According to DFT-r2SCAN, ε-magnesium hydroxyphosphate (for T = 300 K) has a lattice thermal conductivity in 100 nm grains of 4.6 W/(m K) and a heat capacity weighted anharmonic linewidth percent of frequency of 1.6. According to DFT-r2SCAN, Ni2IrZn3 (space group No. 164) has a field gradient Vzz (Ir) of -1.63 ×10²¹ V/m², a field gradient's asymmetry (Ir) of 0.00, a quadrupole coupling size (Ir) of 32.2 MHz and a highest NQR line (Ir) of 16.1 MHz. At the DFT-r2SCAN level, the (Cl_O + Sr_Zr) complex in monoclinic zirconium dioxide (remark: Cl_O–Sr_Zr(+1) is lower with its parts further apart; Cl_O–Sr_Zr(+2) is lower with its parts further apart) shows a metastable transition level above valence band (+2/+1) of -0.13 eV. According to r2SCAN+rVV10 shifted to the HSE06 gap, C6N3S2F8 (space group No. 2) has a refractive index at 589 nm of 1.31. At the DFT-r2SCAN level, the 197Au Mössbauer spectrum of BaMg12Au6 (space group R-3m) shows a quadrupole splitting (Au) of -0.85 mm/s, a field gradient Vzz (Au) of -8.04 ×10²¹ V/m² and a field gradient's asymmetry (Au) of 0.06. At the r2SCAN+rVV10 shifted to the HSE06 gap level, FrSeO2Cl (space group No. 11) shows a Abbe number of 9.0. According to DFT-r2SCAN, MgPtCuAu (space group No. 47) has a quadrupole coupling size (Au) of 290 MHz and a highest NQR line (Au) of 150 MHz. According to r2SCAN with spin–orbit coupling, Mn2PtSb6 (space group No. 162) has an orbital moments (spins along c, Mn) of 0.025 μB, an orbital moments (spins along c, Sb) of 0.003 μB, an orbital moments (spins along [1 −1 0], Mn) of 0.032 μB and an orbital moments (spins along [1 −1 0], Sb) of 0.002 μB.